First-principles data

We ran r2SCAN meta-GGA on AgSb2O6 [#12] and found that its formation energy from the elements is -1.18 eV/atom. When Zn16Ca7GeSb16 [#12] is calculated with HSEsol, the formation energy from the elements is -0.47 eV/atom. When Lu2SeS2 [#70] is calculated with r²SCAN+rVV10, the formation energy from the elements is -2.26 eV/atom. We ran DFT (PBEsol) on Y6Hf12Ga4N9 [C2/m] and found that its formation energy from the elements is -1.32 eV/atom.